DFT results

| Compound | System | Functional | Remark | Result |
|---|---|---|---|---|
| gaseous IrF3(NH2)⁺ | cation of: amidotrifluoroiridium | ωB97M-V//ωB97X-D3(BJ) | a ground state's spin is unsure; spin-contaminated | ground-state 2S + 1 value 3 |
| gaseous MnOBr2⁺ | rearranged, cation of: dibromooxomanganese | ωB97M-V//ωB97X-D3(BJ) | - | ground-state 2S + 1 value 5 |
| gaseous Ge(MeCp)2 | - | ωB97M-V//PBE0-D3(BJ) | - | spin multiplicity of the lowest-energy spin state 1 |
| gaseous PH(CF3)⁺ | rearranged, cation of: hydrido(trifluoromethyl)phosphorus | ωB97M-V//ωB97X-D3(BJ) | - | ground-state 2S + 1 value 1 |
| gaseous OsCl3 | name: osmium trichloride | ωB97M-V//ωB97X-D3(BJ) | - | ground-state 2S + 1 value 4 |
| gaseous W(CO)(PH3) | name: carbonyl(phosphine)tungsten | ωB97M-V//ωB97X-D3(BJ) | - | ground-state 2S + 1 value 3 |
| gaseous OsS2⁺ | cation of: osmium disulfide | ωB97M-V//ωB97X-D3(BJ) | - | ground-state 2S + 1 value 2 |
| gaseous GaCl(AsH3) | name: (arsine)chlorogallium | ωB97M-V//ωB97X-D3(BJ) | - | ground-state 2S + 1 value 1 |